Simulation summary

| compound | case | functional | remark | result |
|---|---|---|---|---|
| α-cristobalite SiO2(101) with 4.9 Q3 silanols (single Si-OH) per nm² | reaction O-SiMe2(NMe2)* + MeOH → O-SiMe2(OMe)* + HNMe2 (co-reactant's ligand exchange; following O-H* + SiMe2(NMe2)2 → O-SiMe2(NMe2)* + HNMe2; the grafted Si is bonded to one O of the surface), 1.63 nm² cell | r2SCAN+rVV10 | not checked against measurements | adsorption energy before reaction, E(adsorbed) − E(separated) -0.81 eV; ΔE_rxn from the separated reactants to the separated products -0.30 eV; reaction energy from separated reactants to separated products, best site found -0.42 eV |
| (111)-oriented silicon with H termination (1 H per surface Si) | reaction Si-H* + InMe3 → Si-InMe2* + CH4 (ligand exchange on a hydrogen-ended surface), 1.15 nm² cell | HSE06-D3(BJ)//r2SCAN+rVV10 with a ωB97M-V cluster correction | not checked against measurements | E(pre-reaction complex) − E(surface) − E(gas-phase reactant) -0.50 eV; ΔE_rxn (separated reactants → separated products) -1.25 eV; energy of the adsorbed products relative to the separated reactants, prior to desorption -1.43 eV; energy change on desorption of the product molecule (adsorbed → gas) 0.18 eV |